DFT results

## ordered W0.5Mo0.5S2 in P-6m2, neutral Cu interstitial (Cu_{i}), simulation box of 24 atoms
rev-vdW-DF2 results
largest displacement magnitude among host-lattice atoms: 0.181 Å

## AlB2-type TiB2, neutral O interstitial (O_{i}), simulation box of 24 atoms
r2SCAN results
largest displacement magnitude among host-lattice atoms: 0.213 Å

## TaNbCN in R3m, neutral N self-interstitial (N_{i}), simulation box of 28 atoms
PBEsol results
largest displacement magnitude among host-lattice atoms: 0.238 Å

## Re2C in P63/mmc, neutral O interstitial (O_{i}), simulation box of 24 atoms
r2SCAN results
largest displacement magnitude among host-lattice atoms: 0.133 Å

## Sc2CO in P-6m2, neutral Li interstitial (Li_{i}), simulation box of 32 atoms
PBE results
largest displacement magnitude among host-lattice atoms: 0.127 Å

## rock-salt RbCl in Fm-3m, neutral Rb interstitial, 32-atom cell
PBEsol results
largest displacement magnitude among host-lattice atoms: 0.540 Å

## β-H2CdO2, neutral Li interstitial (Li_{i}), simulation box of 30 atoms
r2SCAN+D3(BJ) results
largest displacement magnitude among host-lattice atoms: 0.760 Å

## ordered MgS0.5Te0.5 in P3m1, neutral Te self-interstitial (Te_{i}), simulation box of 32 atoms
PBEsol results
largest displacement magnitude among host-lattice atoms: 0.898 Å

## alpha-Si3N4 in P31c, neutral H interstitial, 28-atom cell
PBEsol results
largest displacement magnitude among host-lattice atoms: 0.251 Å

## CdI2-type FeI2, neutral Fe self-interstitial (Fe_{i}), simulation box of 24 atoms
rev-vdW-DF2 results
largest displacement magnitude among host-lattice atoms: 0.814 Å

## Na3PaF8 in I4/mmm, neutral He interstitial (He_{i}), simulation box of 24 atoms
PBEsol results
largest displacement magnitude among host-lattice atoms: 0.030 Å

## PbMg2S3O12 in P63/m, neutral H interstitial (H_{i}), simulation box of 36 atoms
PBE results
largest displacement magnitude among host-lattice atoms: 0.156 Å

## GaGeTe in R-3m, neutral Cu interstitial (Cu_{i}), simulation box of 24 atoms
r2SCAN+D3(BJ) results
largest displacement magnitude among host-lattice atoms: 0.132 Å

## GaAl3N4 in P-42m, neutral Li interstitial, under -3% of biaxial strain in the (001) plane, 32-atom cell
PBEsol results
largest displacement magnitude among host-lattice atoms: 0.114 Å

## SnSSe in P3m1, neutral O interstitial (O_{i}), simulation box of 24 atoms
PBE+D3(BJ) results
largest displacement magnitude among host-lattice atoms: 0.594 Å

## ordered Cd0.5Zn0.5Se in P3m1, neutral Zn self-interstitial (Zn_{i}), simulation box of 32 atoms
PBEsol results
largest displacement magnitude among host-lattice atoms: 0.206 Å

## MnS in R-3m, neutral H interstitial (H_{i}), simulation box of 28 atoms
r2SCAN results
largest displacement magnitude among host-lattice atoms: 0.206 Å

## TlI in I4/mmm, neutral Tl self-interstitial (Tl_{i}), +1% biaxial strain in the (001) plane, 32-atom supercell
PBE results
largest displacement magnitude among host-lattice atoms: 0.332 Å

## CdAs2O6 in P-31m, neutral As self-interstitial (As_{i}), simulation box of 27 atoms
PBEsol results
largest displacement magnitude among host-lattice atoms: 1.638 Å

## IrPdGe in P4/nmm, neutral Ge-on-Pd antisite defect (GePd), simulation box of 24 atoms
r2SCAN results
remark: doubtful: the cell's symmetry or starting geometry may have kept it from a lower structure
largest displacement magnitude among host-lattice atoms: 0.346 Å

## HfPtBi in I4mm, neutral Hf self-interstitial (Hf_{i}), simulation box of 27 atoms
PBE results
largest displacement magnitude among host-lattice atoms: 1.640 Å

## ordered CdAs0.5P1.5 in C2, neutral H interstitial (H_{i}), simulation box of 24 atoms
PBEsol results
largest displacement magnitude among host-lattice atoms: 0.622 Å

## WMo2C3 in P-6m2, neutral H interstitial (H_{i}), simulation box of 24 atoms
r2SCAN results
largest displacement magnitude among host-lattice atoms: 0.046 Å

## spinel CdGa2O4 in Fd-3m, neutral H interstitial, 28-atom cell
r2SCAN results
largest displacement magnitude among host-lattice atoms: 0.427 Å